First-principles data

r²SCAN+rVV10 gives tetragonal CuInS2(110) deposited on tetragonal BiOF(001) a work of separation of 0.518 J/m², a shortest distance across of 2.18 Å and an interface dipole of 1.05 eV.